CH3OH adsorbate on the Al/Ni-terminated NiAl(110) facet; detailed balance with unit sticking on rev-vdW-DF2 (remark: this method missed its lab check on binding energies); lg(k_des/s⁻¹) at T = 200 °C 8.9; lg(k_des/s⁻¹) at T = 300 °C 10.0; lg(k_des/s⁻¹) at T = 400 °C 10.8
amorphous In-Ga-Zn oxide (In:Ga:Zn = 1:3:6), O atom (bonded to 4 Zn; 3.16 Å from the defect) at an O vacancy (charge 0; the missing O was bonded to 1 Ga and 3 Zn; nearest metals Ga at 1.6 Å, Zn at 1.6 Å, Zn at 1.9 Å, Zn at 2.5 Å and Zn at 3.3 Å); r2SCAN meta-GGA (remark: not checked against measurements; a learned potential made the glass; with the core hole its sign may differ); ΔE_B(O 1s, initial state) with respect to the pristine-film O average -0.17 eV; initial-state O 1s core-level binding energy shift relative to the same atom in the defect-free structure 0.14 eV
gaseous CoH2Cl, name: chlorodihydridocobalt; ωB97X-D3(BJ) (remark: a ground state's spin is unsure; a species has a lower, rearranged form); Co–H distance (center to ligand) 1.419 Å; R_Co–Cl 2.048 Å; angle between the Co–Cl and Co–H bonds 103 degrees; H-Co-H bond angle 80 degrees
bare TiN(100) vs. a-SiO2, σ(OH) = 4.1 nm⁻², initial uptake of tricarbonyl(trimethylenemethane)ruthenium after the inhibitor (dimethylamino)trimethylsilane (100 Pa; a layer with a one-molecule gap in each cell wherever it stays), precursor gas at 10 Pa; transition-state theory on rev-vdW-DF2//r2SCAN+rVV10 (no better than guessing on published processes) (remark: this method missed its lab check on sticking probabilities; first steps on ideal surfaces, not a film's selectivity; one patch of a glass that a learned potential made; the limits are for a further step that takes 1 s or no time; the reference surface relaxed to a lower form; the slab has a lower form; this approach missed its lab check on selectivity; uptake on SiO2 is rough); lower bound on log₁₀(r_TiN(100)/r_SiO2) at 150 °C 14.0; lower bound on log₁₀(r_TiN(100)/r_SiO2) at 250 °C 8.5; upper limit of lg(R_TiN(100)/R_SiO2) at T = 150 °C 18.8; upper limit of lg(R_TiN(100)/R_SiO2) at T = 250 °C 16.9
Ir(111) slab with a p(2×2) array of O adatoms in threefold fcc positions (¼ monolayer), Si atom (bonded to N and 3 C) of intact adsorbed SiMe3(NMe2), surface coverage 0.98 nm⁻²; PBEsol ΔSCF on r2SCAN+rVV10 geometries (remark: its lab check passed, but had no case like this; at best metastable, as a reacted form is lower; the hole is probably overscreened in this small cell); Si 2p3/2 core-level binding energy relative to E_F (calibrated against one experimental peak) 100.40 eV
TiSi (titanium silicide) in Pnma, bound O–vacancy pair, with the vacancy on the Ti site,, O coordinated by 1 Si and 2 Ti; r2SCAN meta-GGA; minimum O-Si distance 1.77 Å; minimum O-Ti distance 2.05 Å; O offset from the closest perfect-lattice Ti position (a vacancy) 1.63 Å
the gas-phase silylation MoH2Cp2 + SiH2Cl2 → MoH(SiHCl2)Cp2 + H2; transition-state theory with Eckart tunneling on r2SCAN-D4//ωB97X-D3(BJ) (remark: not checked against measurements); log10 of the bimolecular rate constant in cm³/(molecule·s) at 100 °C (high-pressure limit) -35.7; log10 of the bimolecular rate constant in cm³/(molecule·s) at 200 °C (high-pressure limit) -31.1; log10 of the bimolecular rate constant in cm³/(molecule·s) at 300 °C (high-pressure limit) -28.0; log10 of the bimolecular rate constant in cm³/(molecule·s) at 400 °C (high-pressure limit) -25.8
bare amorphous Al2O3, reaction Al* + TiCl4(g) → [1 Ti in Al's place, with 1 Cl adsorbed]* + AlCl3(g) at a top Al atom (originally bonded to 3 O), 1.11 nm² cell; r2SCAN+rVV10 (remark: not checked against measurements; one patch of a glass that a learned potential made); reaction energy ΔE of the surface conversion -0.56 eV
an O vacancy holding one H in amorphous In-Ga oxide (In:Ga = 2:1); HSE06 (relaxed in HSE06) (remark: a learned potential made the glass; not checked against measurements); standard deviation over sites of the reaction energy per H for filling the vacancy from H2 gas, charge state 0 empty and +1 filled, Fermi level at the CBM 0.21 eV
NbRuP (niobium ruthenium phosphide) in Pnma, crystal structure from r2SCAN, cell edges b, a, c in order of increasing length; HSE06 hybrid DFT; average Fermi velocity 3.88 ×10⁵ m/s
amorphous Si3N4 with 4.3 F and 4.3 NH per nm², O atom (in OH; bonded to H, and to Si of the surface; accepting an H bond from N) of reacted H2O (split into OH (on Si) and H (on N)), coverage 0.86 per nm²; r2SCAN on r2SCAN+rVV10 geometries (remark: one small patch, and a learned potential made the glass; the surface is metastable, as it has a lower form; other products may be lower); O Bader charge (ground state) -1.46 e; net Bader charge of the core-ionized oxygen atom, core-hole charge included -0.98 e; adsorbate Bader electron gain in the core-hole state (overstates charge transfer) 0.19
α-cristobalite SiO2 (101) with silanol number α_OH = 4.9 nm⁻² (single silanols), O atom (in Cl3H2HfO3Ti; bonded to Ti and Hf) of the adsorbed product of the step Hf-O-H* + TiCl4 → Hf-O-TiCl3* + HCl (earlier: HfCl4 binds at O-H and loses Cl as HCl, then H2O replaces the grafted group's Cl with OH, releasing HCl (three times)), surface coverage 0.61 nm⁻²; HSE06 ΔSCF on r2SCAN+rVV10 geometries (remark: not checked against measurements; the product may have lower forms); O 1s BE shift from O with 2 bonded H neighbors in H2O vapor -3.32 eV